Within harmonic transition-state theory on optB88-vdW//rev-vdW-DF2, the reaction CH3CHC* → CH2CHC* + H* on Si-terminated hexagonal MoSi2(10-11) (remark: the same calculation in rev-vdW-DF2 missed its lab check on barriers; the surface itself rearranges) is found to have a log10 of the forward rate constant in s⁻¹ (200 °C) of -1.0, a log10 of the forward rate constant in s⁻¹ (300 °C) of 1.4, a log10 of the forward rate constant in s⁻¹ (400 °C) of 3.1 and a log10 of the backward rate constant in s⁻¹ (300 °C, per site at unit coverages) of 2.4. Within harmonic transition-state theory on RPBE//rev-vdW-DF2, the reaction Mo((CH3)3CN)2N* → Mo((CH3)3CN)N* + (CH3)3CN* on Mo/N-terminated β-Mo2N(001) (remark: the program warned about an electronic state; the saddle has no imaginary mode on a rigid slab) is found to have a log10 of the forward rate constant in s⁻¹ (200 °C) of 0.1, a log10 of the forward rate constant in s⁻¹ (300 °C) of 2.3, a log10 of the forward rate constant in s⁻¹ (400 °C) of 3.8 and a log10 of the backward rate constant in s⁻¹ (300 °C, per site at unit coverages) of 3.8. the dissociation AlH(Me-amd)* → AlH* + Me-amd* on the Al/Ni-terminated NiAl(110) surface (Me-amd: N,N'-dimethylacetamidinate) was studied in harmonic transition-state theory on rev-vdW-DF2 (remark: this method missed its lab check on barriers; the saddle has no imaginary mode on a rigid slab), where its log10 of the forward rate constant in s⁻¹ (200 °C) equals -4.5, its log10 of the forward rate constant in s⁻¹ (300 °C) equals -2.0, its log10 of the forward rate constant in s⁻¹ (400 °C) equals -0.3 and its log10 of the backward rate constant in s⁻¹ (300 °C, per site at unit coverages) equals 5.1. the surface reaction Al(CH3)F2(a) → AlF2(a) + CH3(a) over Al-terminated TiAl(110) (γ phase) was studied in harmonic transition-state theory on rev-vdW-DF2 (remark: this method missed its lab check on barriers; only an estimate, as no saddle converged), where its log10 of the forward rate constant in s⁻¹ (200 °C) equals 4.6, its log10 of the forward rate constant in s⁻¹ (300 °C) equals 6.1, its log10 of the forward rate constant in s⁻¹ (400 °C) equals 7.1, its log10 of the backward rate constant in s⁻¹ (300 °C, per site at unit coverages) equals 10.3 and its log10 of the reaction probability per collision from the gas (300 °C) equals 0.0. Within harmonic transition-state theory on r2SCAN+rVV10//rev-vdW-DF2, the reaction Ni(CH3N(CH2)CH2CH(CH3)O)* → Ni* + CH3N(CH2)CH2CH(CH3)O* on Ni-terminated δ-Ni2Si(100) (axes b < a < c) (remark: the same calculation in rev-vdW-DF2 missed its lab check on barriers; the barrier may be too low, as DFT didn't follow the whole path; DFT didn't follow the whole path) is found to have a log10 of the forward rate constant in s⁻¹ (200 °C) of 2.9, a log10 of the forward rate constant in s⁻¹ (300 °C) of 4.7, a log10 of the forward rate constant in s⁻¹ (400 °C) of 5.9 and a log10 of the backward rate constant in s⁻¹ (300 °C, per site at unit coverages) of 3.1. the fragmentation of adsorbed AlH2(CH3) into AlH2 and CH3 adspecies on Al-terminated Al3Ti(110) was studied in harmonic transition-state theory on optB88-vdW//rev-vdW-DF2 (remark: the same calculation in rev-vdW-DF2 missed its lab check on barriers), where its log10 of the forward rate constant in s⁻¹ (200 °C) equals 6.9, its log10 of the forward rate constant in s⁻¹ (300 °C) equals 7.9, its log10 of the forward rate constant in s⁻¹ (400 °C) equals 8.7, its log10 of the backward rate constant in s⁻¹ (300 °C, per site at unit coverages) equals 11.5 and its log10 of the reaction probability per collision from the gas (300 °C) equals 0.0. the reaction CH3CHCH* + O* → CH3CHC* + OH* on the Co(0001) surface was studied in harmonic transition-state theory on RPBE//rev-vdW-DF2, where its log10 of the forward rate constant in s⁻¹ (200 °C, per site at unit coverages) equals 3.5, its log10 of the forward rate constant in s⁻¹ (300 °C, per site at unit coverages) equals 5.2, its log10 of the forward rate constant in s⁻¹ (400 °C, per site at unit coverages) equals 6.4 and its log10 of the backward rate constant in s⁻¹ (300 °C, per site at unit coverages) equals 4.8. the Langmuir–Hinshelwood step cyclo[CCHCHCHCHCH](a) + O(a) → cyclo[CCCHCHCHCH](a) + OH(a) over Ru(10-11) was studied in harmonic transition-state theory on RPBE//rev-vdW-DF2, where its log10 of the forward rate constant in s⁻¹ (200 °C, per site at unit coverages) equals -2.2, its log10 of the forward rate constant in s⁻¹ (300 °C, per site at unit coverages) equals 0.5, its log10 of the forward rate constant in s⁻¹ (400 °C, per site at unit coverages) equals 2.5 and its log10 of the backward rate constant in s⁻¹ (300 °C, per site at unit coverages) equals 3.7. Within harmonic transition-state theory on rev-vdW-DF2, the reaction Rh(EtCp)(CO)* → Rh(CO)* + (EtCp)* on Rh(111) (remark: this method missed its lab check on barriers; DFT didn't follow the whole path) is found to have a log10 of the forward rate constant in s⁻¹ (200 °C) of 6.6, a log10 of the forward rate constant in s⁻¹ (300 °C) of 7.7, a log10 of the forward rate constant in s⁻¹ (400 °C) of 8.4 and a log10 of the backward rate constant in s⁻¹ (300 °C, per site at unit coverages) of 7.4. Within harmonic transition-state theory on r2SCAN+rVV10//rev-vdW-DF2, the reaction Cu(P(CH3)3)(acac)* + O* → Cu(CH3C(O)CHC(CH2)O)(P(CH3)3)* + OH* on Cu(111) (acac: acetylacetonate) (remark: the same calculation in rev-vdW-DF2 missed its lab check on barriers) is found to have a log10 of the forward rate constant in s⁻¹ (200 °C, per site at unit coverages) of 8.9, a log10 of the forward rate constant in s⁻¹ (300 °C, per site at unit coverages) of 9.5, a log10 of the forward rate constant in s⁻¹ (400 °C, per site at unit coverages) of 9.9 and a log10 of the backward rate constant in s⁻¹ (300 °C, per site at unit coverages) of 5.9. Within harmonic transition-state theory on optB88-vdW//rev-vdW-DF2, the reaction Ir(C2H4)2(Cp)* → Ir(C2H4)(Cp)* + C2H4* on Ir(111) (remark: the same calculation in rev-vdW-DF2 missed its lab check on barriers; only an estimate, as no saddle converged) is found to have a log10 of the forward rate constant in s⁻¹ (200 °C) of 3.5, a log10 of the forward rate constant in s⁻¹ (300 °C) of 5.6, a log10 of the forward rate constant in s⁻¹ (400 °C) of 7.1, a log10 of the backward rate constant in s⁻¹ (300 °C, per site at unit coverages) of -15.7 and a log10 of the reaction probability per collision from the gas (300 °C) of -3.3. Within harmonic transition-state theory on r2SCAN+rVV10//rev-vdW-DF2, the reaction RuCl2(CO)3* → RuCl2(CO)2* + CO* on Al-terminated RuAl(100) (remark: the same calculation in rev-vdW-DF2 missed its lab check on barriers; it probably has a faster way to split) is found to have a log10 of the forward rate constant in s⁻¹ (200 °C) of 4.6, a log10 of the forward rate constant in s⁻¹ (300 °C) of 5.8, a log10 of the forward rate constant in s⁻¹ (400 °C) of 6.6, a log10 of the backward rate constant in s⁻¹ (300 °C, per site at unit coverages) of 5.3 and a log10 of the reaction probability per collision from the gas (300 °C) of 0.0.